Computed values

| Crystal | System | Theory | Remark | Intensity-weighted centroid of the harmonic frequencies [cm^-1] |
|---|---|---|---|---|
| α-cristobalite SiO2(101) with 2.4 OSiMe3 and 2.4 OH per nm² | band of the symmetric C-H stretch of CH3 bonded to Si (3 modes per cell) at the reacting site before the step O-H* + HfCl4 → O-HfCl3* + HCl, 1.6 nm² cell | rev-vdW-DF2 | such values missed their lab check in r2SCAN+rVV10; one of several forms of this termination | 2937 |